## a-In–Ga–Zn–O with cation ratio In:Ga:Zn = 3:1:2, O atom (bonded to 3 In and 1 Zn at 1.97 to 2.60 Å), quenched structure 3, no defects
r2SCAN with semicore states results
remark: such values missed their lab check; a learned potential made the glass
oxygen-17 quadrupolar coupling C_Q: 3.04 MHz

## clean Mo(110) surface, H2O adsorbed on a full inhibitor layer of aniline (bound by aniline → C6H6N* + ½ H2; 2.6 per nm²), surface cell area 1.54 nm²
transition-state theory on optB88-vdW//r2SCAN+rVV10 results
remark: r2SCAN+rVV10 missed its lab check on layers' densities and losses
Arrhenius activation energy of molecular desorption at 250 °C: 0.17 eV
150 °C rate constant for desorption as the intact molecule, as log10(k/s⁻¹): 11.8
250 °C rate constant for desorption as the intact molecule, as log10(k/s⁻¹): 12.2
350 °C rate constant for desorption as the intact molecule, as log10(k/s⁻¹): 12.5
450 °C rate constant for desorption as the intact molecule, as log10(k/s⁻¹): 12.6

## V_O + H + F near the a-SiO2/a-InGaZnO4 interface (model 2), in the amorphous InGaZnO4, 0.5 Å away from interface 2
DFT-r2SCAN results
remark: one site in one model; the defect moves or rebonds away from this site; a lower structure may be missing; not checked against measurements
binding energy (positive if bound) relative to a free H atom and a free F atom (charge +2 before and after): 7.69 eV
binding energy (positive if bound) relative to a free H atom and a free F atom (Fermi level at the VBM of amorphous InGaZnO4): 7.69 eV
binding energy (positive if bound) relative to a free H atom and a free F atom (Fermi level at mid-gap of amorphous InGaZnO4): 7.69 eV
binding energy (positive if bound) relative to a free H atom and a free F atom (Fermi level at the CBM of amorphous InGaZnO4): 7.69 eV

## amorphous oxide of Ga and Zn in the atomic ratio 1:1, Ga atom (neighbours O at 1.81, 1.85 and 1.90 Å; H at 1.62 Å; nearest metal Zn at 3.00 Å; 1.62 Å from the defect) at an O vacancy holding one H (charge 0; as H on metal; the missing O was bonded to 2 Ga and 1 Zn; nearest metals Zn at 1.8 Å, Ga at 1.9 Å, Ga at 2.1 Å, Zn at 3.4 Å and Ga at 3.5 Å)
LAK on r2SCAN geometries results
remark: a learned potential made the glass; this form is never the stable one in HSE06
atomic s spin population ρs in the PAW sphere: 0.023 electrons
spin-up minus spin-down p occupancy of the atom's PAW sphere: 0.029 electrons
l = 2 spin population in the atom's PAW augmentation sphere: 0.003 electrons

## neutral Se atom interacting with a neutral Rh atom in vacuum, lowest-energy state found, with respect to the isolated atoms
scalar-relativistic PBE0 results
remark: not checked against measurements
pair interaction energy at an interatomic distance of 1.3 Å: 38.62 eV
pair interaction energy at an interatomic distance of 1.4 Å: 22.73 eV
pair interaction energy at an interatomic distance of 1.5 Å: 12.66 eV
pair interaction energy at an interatomic distance of 1.6 Å: 6.224 eV
pair interaction energy at an interatomic distance of 1.8 Å: -0.380 eV
pair interaction energy at an interatomic distance of 2 Å: -2.692 eV

## clean TiN(100) slab versus an a-Si3N4 slab with mixed termination (4.3 NH2 + 4.3 NH per nm²), initial uptake of bis(ethylcyclopentadienyl)ruthenium after the inhibitor 1,3-dimethylimidazol-2-ylidene (100 Pa; a layer with a one-molecule gap in each cell wherever it stays), precursor pressure of 10 Pa
transition-state theory on optB88-vdW//r2SCAN+rVV10 (no better than guessing on published processes) results
remark: r2SCAN+rVV10 missed its lab check on sticking probabilities; first steps on ideal surfaces, not a film's selectivity; one patch of a glass that a learned potential made; the slab has a lower form; this approach missed its lab check on selectivity; uptake on Si3N4 is rough; uptake on TiN(100) is rough
log₁₀ of the uptake-rate ratio of TiN(100) to Si3N4 at 250 °C: 5.2
log₁₀ of the uptake-rate ratio of TiN(100) to Si3N4 at 350 °C: 4.5

## unsupported (001) nanosheet comprising 8 cationic layers of t-ZrO2 (P42/nmc), each surface loses 2 O per 26 Å² cell and gains 2 F per O lost, hkl referred to a 3.6 × 3.6 × 5.2 Å cell
LDA on r2SCAN+rVV10 geometries results
remark: not checked against measurements
energy of the uncleaved crystal above the bulk monoclinic phase (space group P21/c): 54.7 meV per cation

## Te-doped Ge (Fd-3m, 8.1×10²⁰ cm⁻³, 1.85 at.% substitutional Te), periodic arrangement of neutral dopant atoms, undoped bulk r2SCAN cell dimensions, without spin-orbit coupling, E_CBM evaluated at L
TASK on r2SCAN geometries results
remark: not checked against measurements
height of the zone-center valley above the bottom of the conduction band in the pure host: -0.077 eV
Gamma-valley energy shift with respect to the CB edge due to doping: 0.158 eV
undoped-host conduction valley offset from the CBM at 0.81 along Γ→X: 0.439 eV
doped-minus-undoped energy of the conduction valley at fraction 0.81 along Γ–X, each referenced to its own band edge: 0.020 eV

## the reaction N2H4* → 2 NH2* on Ir(111) precovered with 7.8 NH per nm², 1.03 nm² cell
harmonic transition-state theory on optB88-vdW//rev-vdW-DF2 results
remark: the same calculation in rev-vdW-DF2 missed its lab check on clean surfaces' barriers; the barrier may be too high, as the path starts above the reactants' lowest state; the layer rearranges into a higher form than its reference, and a lower one may exist
log₁₀(k_−1/s⁻¹), reverse step, per site with θ = 1 for each reacting adsorbate, T = 300 °C: -0.7

## bare TiN(100), C atom (bonded to H, C and S, and to Ti of the surface; one of 2 alike) of intact adsorbed thiophene, coverage 0.86 per nm²
PBEsol ΔSCF on r2SCAN+rVV10 geometries results
remark: its lab check passed, but had no case like this
C 1s core-electron binding energy (CEBE) from EF on a scale anchored to one measured line: 284.29 eV

## the product complex of the gas-phase reaction Hf(CH3O)3Cp + Si(OH)2(OSiH3)2 → Hf(OSi(OH)(OSiH3)2)(CH3O)2Cp + CH3OH, singlet; second reactant: a molecular model of a geminal silanol; surface modeled: silica
ωB97X-D3(BJ) results
H-O bond distance (bond that forms during the reaction): 0.97 Å
H-O MBO (bond formed on reaction): 0.89

## an isolated pair of neutral V and Mn atoms, lowest electronic state found, classical scattering by the repulsive part of the potential, Mn striking V at rest, by laboratory energy
scalar-relativistic r2SCAN results
remark: not checked against measurements
elastic stopping cross section at 208 eV: 285 eV Å²
elastic stopping cross section at 624 eV: 545 eV Å²
elastic stopping cross section at 2078 eV: 1020 eV Å²
elastic stopping cross section at 6235 eV: 1550 eV Å²

## a 3-atom Mo cluster on bare rutile TiO2(110), lowest form found, unreacted with the surface
rev-vdW-DF2 results
remark: the same calculation in r2SCAN+rVV10 missed its lab check; depends on the slab's thickness
Eb = [n E_adatom/slab − E_cluster/slab − (n − 1) E_slab]/n: 1.28 eV
energy to remove one atom from the cluster as an isolated adatom: 2.01 eV
formation energy per atom relative to the bulk metal: 2.44 eV
Eb/n relative to isolated gas-phase atoms (positive = bound): 4.32 eV

## a-In–Ga–Zn–O with cation ratio In:Ga:Zn = 1:1:4, Zn atom (bonded to 4 O; 2.58 Å from the defect) at interstitial H (charge +1; as a hydroxyl; nearest metals Ga at 2.4 Å, Zn at 2.6 Å, In at 2.6 Å, Ga at 3.1 Å and Ga at 3.5 Å)
LAK on r2SCAN geometries results
remark: such values missed their lab check; a learned potential made the glass
zinc-67 quadrupolar coupling C_Q: -22.1 MHz

## CsCl-type RhZn, geometry optimized at the r²SCAN level
LAK + Boltzmann transport with a constant mean free path results
remark: not checked against measurements
relative resistivity change in a transverse magnetic field (orbital effect, averaged over three axes, B times mean free path of 100 T nm): 0.20 %
relative resistivity change in a transverse magnetic field (orbital effect, averaged over three axes, B times mean free path of 1000 T nm): 8.8 %
longitudinal Lorentz-force magnetoresistance Δρ/ρ0 (three-axis mean, B × mean free path = 100 T nm): 0.075 %
longitudinal Lorentz-force magnetoresistance Δρ/ρ0 (three-axis mean, B × mean free path = 1000 T nm): 2.0 %

## gaseous Ta(tBu)F4, name: (tert-butyl)tetrafluorotantalum
ωB97M-V//ωB97X-D3(BJ) results
contribution of carbon 2p atomic orbitals to the molecular orbital that loses an electron on vertical ionization: 51 %
contribution of tantalum 5d atomic orbitals to the molecular orbital that loses an electron on vertical ionization: 19 %
contribution of hydrogen 1s atomic orbitals to the molecular orbital that loses an electron on vertical ionization: 18 %
contribution of tantalum 6s atomic orbitals to the molecular orbital that loses an electron on vertical ionization: 5 %
root-mean-square radius of the orbital emptied on vertical ionisation: 1.8 Å

## initially bare Ni(110), after adsorbing 17.7 H per nm², 0.68 nm² cell
RPBE//r2SCAN+rVV10 results
remark: its electronic state is in doubt; r2SCAN+rVV10 missed its lab check on level shifts
E_vac − EF: 5.02 eV
shift in work function (ΔΦ) caused by the surface modification: 0.71 eV

## a-SiO2 slab with 4.1 surface OH per nm², (cyclopentadienyl)tris(dimethylamido)hafnium adsorbed on a full inhibitor layer of bis(dimethylamino)dimethylsilane (bound by SiMe2(NMe2)2 + H* → SiC4H12N* + C2H7N; 2.1 per nm²), less one molecule per cell,, supercell area 1.45 nm², p_gas = 10 Pa
transition-state theory on r2SCAN+rVV10 results
remark: not checked against measurements; one patch of a glass that a learned potential made; the reference layer relaxed to a lower form; the slab has a lower form; with estimated vibrations
base-10 logarithm of the equilibrium fractional coverage of the intact adsorbate at 250 °C, without reactions: -7.7

## H abstraction from N2H4* by Me-amd* yielding NH2NH* and HMe-amd* on the (0001) surface of ruthenium, HMe-amd: N,N'-dimethylacetamidine, Me-amd: N,N'-dimethylacetamidinate
r2SCAN+rVV10//rev-vdW-DF2 results
remark: not checked against measurements
energy of reaction with all species adsorbed separately: -0.41 eV

## threefold-coordinated Si with two O and one Si neighbours and an unpaired dangling bond, near the SiO2/Si(110) interface, 1.4 Å into the amorphous SiO2 from interface 1, total charge 0, reaction: Si• + NH3 → Si-NH2 + H
RPBE results
remark: one path at one site in one model; the released atom ends up bonded, not free; an end point may not be fully relaxed; more than one step, with one saddle converged; not checked against measurements
ΔE‡ (forward): 0.19 eV

## gas-phase dissociative electron attachment e⁻ + BMe3(OH2) → BMe2(OH2) + CH3⁻
PBE0-D3(BJ)//ωB97X-D3(BJ) results
remark: not checked against measurements
thermochemical reaction threshold ΔE(0 K): 4.18 eV

## polar orthorhombic (Pca21) Hf0.5Zr0.5O2 with Ga on 6.25% of the cation sites and Ta on 6.25% of the cation sites, stress-free, one quasi-random Hf14Zr14Ga2Ta2O64 cell, uniform polarization reversal with the polar and spacer layers swapping roles
DFT-PBEsol results
remark: not checked against measurements
ΔE between final and initial polarization states, E_final − E_initial, with dopants kept on their original sites: 8.1 meV per formula unit
½ΔP on switching, c-axis component: 50.2 μC/cm²

## bare buckled-dimer Ge(100), p(2×2) cell, following HF adsorption to 4.7 × 10¹⁴ molecules cm⁻², 1.28 nm² supercell
r2SCAN+rVV10 results
remark: a rebuilt layer, which a real surface needn't reach
mean net atomic charge (Bader) of added H with 1 Ge neighbors: -0.28 e
mean H-Ge bond length for added H bonded to 1 Ge: 1.529 Å

## neutral Ga atom interacting with a neutral Pb atom in vacuum, lowest-lying state found, central collision (b = 0), energy in the centre-of-mass frame
scalar-relativistic PBE0 results
remark: not checked against measurements; lacks spin-orbit coupling, which matters here
distance of closest approach r0 at E = 1 eV: 2.021 Å
distance of closest approach r0 at E = 3 eV: 1.895 Å
distance of closest approach r0 at E = 10 eV: 1.672 Å
distance of closest approach r0 at E = 30 eV: 1.433 Å
distance of closest approach r0 at E = 100 eV: 1.163 Å

## gaseous NbI2⁻, anion of: niobium diiodide
ωB97M-V//ωB97X-D3(BJ) results
spin multiplicity of the ground state: 5

## Hf–O bond cleavage in Hf(OH)2F-OHf(OH)3 (a cluster model of HfO2) by H2O2 in aqueous solution with the reagent's O–O bond left intact, 3 added explicit waters, c(etchant) = 1 mol/L, via initial addition of the new group to the metal
r2SCAN-D4/SMD//B3LYP-D4 results
remark: this method missed its lab check; includes the metal's uptake of water; the metal may hold too few waters; forms with a further bridge, which can be much lower, were left out
Gibbs free energy of the reactant complex relative to the separated reactants at 25 °C: -63.0 kJ mol⁻¹
Gibbs free energy at 25 °C of intermediate Int1 (after the metal binds a new ligand other than water, before bond cleavage) referenced to the infinitely separated reactants: -81.0 kJ mol⁻¹
Gibbs free energy change at 25 °C from the separated reactants to the second intermediate, with the bond intact and a new non-water ligand on the metal center: -121.0 kJ mol⁻¹
Gibbs free energy change at 25 °C from the separated reactants to the third transition state (2 H transfers): -78.6 kJ mol⁻¹
free energy of intermediate 3 with respect to the isolated reactants at 25 °C (bond not yet cleaved, metal bearing a new group other than water): -73.9 kJ mol⁻¹
Gibbs energy of the fourth intermediate relative to the separated reactants (with the bond whole and a new group other than water on the metal, 25 °C): -74.5 kJ/mol

## Si in place of Zr at the 180° domain wall on (100) in polar orthorhombic (Pca21) ZrO2, with the tetragonal pattern kept and the polar layers in register, charge 0, defect at (0, 0, 0) of the non-polar parent's cell, one defect per 51 Å² of wall
PBEsol on r2SCAN+rVV10 geometries results
remark: not checked against measurements; the defect partly reverses its neighbours; the two domains differ here, though by symmetry they shouldn't
energy difference between the two domains (absolute value): 0.403 eV

## the reaction Si2* → 2 Si* on Al/Ni-terminated NiAl(110)
harmonic transition-state theory on r2SCAN+rVV10//rev-vdW-DF2 results
remark: the same calculation in rev-vdW-DF2 missed its lab check on barriers; the saddle has no imaginary mode on a rigid slab
log10 of the forward rate constant in s⁻¹ at 200 °C: 8.6
log10 of the forward rate constant in s⁻¹ at 300 °C: 9.3
log10 of the forward rate constant in s⁻¹ at 400 °C: 9.8
log₁₀(k_−1/s⁻¹), reverse step, per site with θ = 1 for each reacting adsorbate, T = 300 °C: 12.3

## Si(100)-(2×1), with one Cl on each dimer atom, O atom (in Cl2MoO2; bonded to Mo) of reacted MoO2Cl2 (turned into Cl3MoO2 (with Cl from the slab, on Si)), coverage 0.85 per nm²
r2SCAN+rVV10 results
remark: other products may be lower
r(O-Mo): 1.65 Å
vertical distance above the highest heavy atom of the adsorbate-free surface: 1.5 Å

## SiH2F* -> SiHF* + H* on RhSi(011) with the MnP structure, Si-terminated, in the b < a < c setting
optB88-vdW//rev-vdW-DF2 results
remark: the same calculation in rev-vdW-DF2 missed its lab check; the saddle is mainly another motion than the bond's breaking
Ea from the adsorbed reactant: 0.18 eV

## elementary step SiI2* → SiI* + I* over the silicon-terminated (021) facet of C49-phase TiSi2 (axis convention a < c < b)
optB88-vdW//rev-vdW-DF2 results
remark: the same calculation in rev-vdW-DF2 missed its lab check; an adsorbate has partly split; the saddle has no imaginary mode on a rigid slab
Ea from the adsorbed reactant: 0.00 eV

## ZnInGaO4 (R3m), Mg on In's site
DFT-r2SCAN results
Q_Bader(Mg), q = +1: 1.76 e
Q_Bader(Mg), q = -1: 1.76 e